DFT results

HgPt2S3 in P-3m1, neutral S vacancy
functional: DFT (r2SCAN)
total magnetic moment difference (cell with one vacancy minus perfect cell): 0.00 Bohr magnetons